formula & symmetry & system & method & surface energy γ [J m⁻²] \\
\hline
PdPt9 & P-6m2 & (10-10) facet & r2SCAN meta-GGA & 1.7 \\
Li6Ni2CuN3 & P-31m & (21-30) facet & r2SCAN meta-GGA & 0.6 \\
V4CP2 & P-62m & (10-11) facet & r2SCAN meta-GGA & 2.4 \\
Rb3K(BF4)4 & P21/m & (10-1) surface & r2SCAN meta-GGA & 0.2 \\
LuCuO3 & Cmc21 & (010) surface & r²SCAN+U & 0.9 \\
CoNiGe & Pnma & (013) facet & r2SCAN meta-GGA & 1.4 \\
C15b Laves phase MgCu4Sn & - & (331) facet & r2SCAN meta-GGA & 1.5 \\
V2Mn3Ga & P-3m1 & (0001) facet & r2SCAN meta-GGA & 2.1 \\
Hg2CdF6 & Cmce & (111) facet & r2SCAN meta-GGA & 0.4 \\
Mo3Al2C & P4132 & (221) facet & r2SCAN meta-GGA & 2.3 \\
K2MgSiO4 & C2221 & (101) facet & r2SCAN meta-GGA & 0.9 \\
Re3Al & Pm-3n & (211) facet & DFT (PBEsol) & 2.4 \\
SrMn7O8 & P3m1 & (21-30) facet & r²SCAN+U & 0.9 \\
WFe5P3 & Amm2 & (122) facet & r2SCAN meta-GGA & 1.5 \\
Ti2AlC MAX phase & P63/mmc & (20-21) surface & r2SCAN meta-GGA & 2.2 \\
Mn2CuIn & F-43m & (110) facet & r2SCAN meta-GGA & 1.2 \\